- CdZnTe<sub>2</sub> (I-42d): HSE06+D3 net magnetic moment μ 0.00 μB/atom
- D022 TaAl3 (I4/mmm): r2SCAN meta-GGA average formation energy E<sub>f</sub> for a vacancy set 1.68 eV
- CsWN<sub>2</sub> (Fd-3m): r2SCAN meta-GGA incompressibility 124 GPa
- spinel nickel germanate, start: r²SCAN: spin-polarised G0W0 from r²SCAN (with r²SCAN+U's spin-orbit coupling added) r2SCAN+G0W0 band gap with SOC 3.65 eV, conduction band edge spin splitting (r2SCAN+G0W0 with SOC) 0.00 eV, energy of the lowest unoccupied d level above the conduction band minimum (G0W0 on r2SCAN, with SOC) 0.86 eV